DFT results

La6SnSb (#225)
functional: r²SCAN+rVV10
Vzz(La): 12.43 10²¹ V/m²
EFG asymmetry parameter η at La: 0.33
frequency of the ¹³⁹La ±5/2 ↔ ±7/2 NQR transition: 13.12 MHz

CaLa3SnSe3 (Pm-3m), element: La
functional: r²SCAN+rVV10
Vzz(La): -11.37 10²¹ V/m²
EFG asymmetry parameter η at La: 0.00
quadrupole coupling constant CQ of ¹³⁹La: 56.63 MHz
frequency of the ¹³⁹La ±5/2 ↔ ±7/2 NQR transition: 12.14 MHz

LaRuOsGe2 (I-4m2)
functional: r²SCAN+rVV10
Vzz(La): -19.55 10²¹ V/m²
EFG asymmetry parameter η at La: 0.00
frequency of the ¹³⁹La ±5/2 ↔ ±7/2 NQR transition: 20.87 MHz

LaSn2 (Cmmm), element: La
functional: PBE
Vzz(La): 3.87 10²¹ V/m²
EFG asymmetry parameter η at La: 0.75
quadrupole coupling constant CQ of ¹³⁹La: 19.26 MHz
frequency of the ¹³⁹La ±5/2 ↔ ±7/2 NQR transition: 3.88 MHz

SrLa3InSe3 (Pm-3m), element: La
functional: r²SCAN+rVV10
Vzz(La): -8.29 10²¹ V/m²
EFG asymmetry parameter η at La: 0.00
quadrupole coupling constant CQ of ¹³⁹La: 41.27 MHz
frequency of the ¹³⁹La ±5/2 ↔ ±7/2 NQR transition: 8.84 MHz